First-principles data

| Crystal | Space group | System | Method | Remark | Fermi level above E_V at which the stable charge state changes between -1 and -3, for the lowest-energy defect orientation at +1% strain under uniaxial stress along [100] [eV] |
|---|---|---|---|---|---|
| 4H-SiC | P63mc | Be on Si's site next to interstitial F, in its lowest form at each charge | HSE06 | the pair may not be bound; its two charges lie on unlike sites or axes; it may have changed its form; not checked against measurements | 2.719 |